Computed values

formula, symmetry, method, remark, result
Zr4PdAu, P4/mmm, DFT-LDA, without LO-TO splitting, top zone-centre optical mode 233 cm^-1
rhombohedral Ba2ZnAl, "R3m, no. 160", PET-OMAD-S (machine-learned potential), -, atomic volume 39.7 Å³ per atom
Ca2Pd3Sn2, R3m, OFR2, -, D(E) averaged from about 0.2 eV below to about 0.2 eV above EF 0.558 states/eV per atom
monoclinic In2BNAs2, "Cm, no. 8", PET-OMat-S (machine-learned potential), -, lowest ω_opt(Γ) (< 0 if imaginary) 56.83 cm^-1